Computed values

Y at the Σ5 (001) twist grain boundary in fcc Cu, one solute atom per 0.64 nm² by DFT (r2SCAN) (remark: not checked against measurements) => surface segregation energy from a substitutional site in bulk Cu, solute at its most stable site on either fracture surface (negative if bound) -2.07 eV